diamond-cubic germanium in Fd-3m, P at a substitutional site adjacent to the vacancy, at the measured lattice, charge -2, spin 1/2, about Cs symmetry, nucleus: Ge with 4 Ge at 2.46 to 2.51 Å, 4.43 Å from the atom with the most spin, mean of 2 alike | r²SCAN on HSE06 geometries (remark: probably depends on the cell's size; sensitive to the k-mesh; the isotropic part lacks core polarization) | isotropic ⁷³Ge hyperfine coupling a: -8.34 MHz | axial ⁷³Ge hyperfine coupling b (A∥ = a + 2b): -0.93 MHz